r2SCAN predicts that the B2 CoHf (110) surface [Pm-3m, cubic] has a work function Φ of 4.13 eV.
r2SCAN predicts that RbNbN2 [Pbca] has a net magnetization of 0.00 Bohr magnetons per atom.
HSE06 gives CaGa2O7B2 [R32, rhombohedral] a volume of 13.8 Å3/atom.
In the lab, CdSe (F-43m) shows a density of 5.66 g/cm³ (zinc blende). In the lab, CdSe (P63mc) shows a cohesive energy of 108.8 kcal/mol, or 2.359 eV per atom (atomization energy per formula unit). r2SCAN+rVV10 gives zinc-blende cadmium(II) selenide [F-43m, cubic] a density of 5.60 g/cm3, a decomposition energy ΔE_d (compound minus competing phases) of -376 meV atom⁻¹ and an E_coh per atom of 2.74 eV per atom.
r2SCAN predicts that Gd2AsO5 [P4/n] (remark: the magnetic order is undecided) has a net magnetization of 0.00 Bohr magnetons per atom.
r2SCAN+rVV10 predicts that the (100) surface of Sc2Au2Tl [P4/mbm] has a work function Φ of 4.33 eV.
r2SCAN+rVV10 predicts that GaCa3O [Pm-3m, cubic] has a density of 3.18 g/cm3, a decomposition energy ΔE_d (compound minus competing phases) of 11 meV atom⁻¹, an E_coh per atom of 4.05 eV per atom and a DOS at E_F of 0.31 per eV per atom.
HSE06 gives Al4CdSb4S [I-4, tetragonal] a hole Fermi surface complexity factor (HSE06) of 0.9, a smallest eigenvalue of the HSE06 hole effective mass tensor of 0.64 m_0, a HSE06 hole effective mass along the heaviest direction of 1.18 m_0, a min[E_VB1(k) − E_VB2(k)] for the top two valence bands near the VBM (HSE06) of 0.15 eV, an assured N_v*K* for holes (HSE06) of 0.9 and an assured m*_DOS,h (HSE06) of 0.69 m_0.
r2SCAN gives the Zr2YN3 (110) surface [I4/mmm, tetragonal] (remark: on (110), with the saddle 0.67 eV below the gas) an energy barrier for dissociating gaseous H2O on the surface (r²SCAN) of 0.00 eV.
r2SCAN predicts that InY2S [P63/mmc, hexagonal] has a modulus of rigidity of 41 GPa and a Young's modulus E of 102 GPa.
r2SCAN gives a neutral copper vacancy defect in CuCsSe4 [P212121, orthorhombic] a change in net magnetic moment per vacancy of 0.97 μB.
RPBE predicts that Cu3Ag4 [I4/mmm] (remark: on (001)) has an areal double-layer capacitance C_dl from DFT-RPBE of 16.5 μF/cm² and a zero-charge potential calculated with the RPBE functional of -0.65 V.
HSE06 gives Y2O2Te [I4/mmm] a volume of 19.1 Å3/atom.
r2SCAN predicts that Ni3Ba2N2 [Aea2, orthorhombic] (remark: the magnetic order is undecided) has a site magnetic moment (max.) of 0.38 μB, a J_s of 0.10 T, a magnitude of the spin polarization at the Fermi level of 5 % and an E(lowest non-FM order) − E(FM) of 0.0 meV per magnetic atom.
RPBE predicts that the (11-2) surface of Y5Mo2O12 [C2/m] (remark: on (11−2), with the saddle 0.73 eV below the gas) has an activation barrier E_a for dissociating gaseous H2O on the surface, calculated with the RPBE functional of 0.00 eV.
r2SCAN gives the ZnHg3Mg8Se12 (10-1) surface [P1, triclinic] a surface energy γ of 0.40 J m-2.